DFT results

Ag3PdNi (P2/m, no. 10) was studied in SevenNet-0 (machine-learned potential), where its speed of sound (shear waves, polycrystal) equals 1.692 km s⁻¹ and its Debye characteristic temperature from elastic data equals 226.4 K.

ZrTiPdPtSi2 (I212121) was studied in PET-OMat-S (machine-learned potential), where its speed of sound (shear waves, polycrystal) equals 2.913 km s⁻¹ and its Debye characteristic temperature from elastic data equals 369.9 K.

TaPd2 (Cmcm, no. 63) was studied in r2SCAN (remark: doubtful), where its speed of sound (shear waves, polycrystal) equals 2.185 km s⁻¹ and its Debye characteristic temperature from elastic data equals 292.2 K.

InGa3AlP5 (R3m, no. 160) was studied in PBEsol, where its speed of sound (shear waves, polycrystal) equals 3.396 km s⁻¹ and its Debye characteristic temperature from elastic data equals 406.1 K.

CoAlGe (P4/nmm, no. 129) was studied in HSE06, where its speed of sound (shear waves, polycrystal) equals 3.572 km s⁻¹ and its Debye characteristic temperature from elastic data equals 487.7 K.

MgCu2GeTeSe3 (Cm) was studied in PBEsol, where its speed of sound (shear waves, polycrystal) equals 2.049 km s⁻¹ and its Debye characteristic temperature from elastic data equals 238.9 K.

Within r2SCAN, orthorhombic chromium monoboride is found to have a speed of sound (shear waves, polycrystal) of 6.133 km s⁻¹ and a Debye characteristic temperature from elastic data of 999.1 K.

Within PBEsol, CSi2Ge3 (Imm2, no. 44) is found to have a speed of sound (shear waves, polycrystal) of 3.942 km s⁻¹ and a Debye characteristic temperature from elastic data of 497.5 K.

Within PET-OMAD-S (machine-learned potential), V6Mo3W (Amm2, no. 38) is found to have a speed of sound (shear waves, polycrystal) of 2.089 km s⁻¹ and a Debye characteristic temperature from elastic data of 293.5 K.

Within PBEsol, CdZn2Te3 (Cc, no. 9) is found to have a speed of sound (shear waves, polycrystal) of 1.861 km s⁻¹ and a Debye characteristic temperature from elastic data of 199.9 K.

Within MACE-MPA-0 (machine-learned potential), Mg5ZnSSe2Te3 (Pm) is found to have a speed of sound (shear waves, polycrystal) of 2.136 km s⁻¹ and a Debye characteristic temperature from elastic data of 231.4 K.

Within PET-OMat-S (machine-learned potential), Fe6Ni3SiGe2 (Imm2, no. 44) is found to have a speed of sound (shear waves, polycrystal) of 2.426 km s⁻¹ and a Debye characteristic temperature from elastic data of 359.2 K.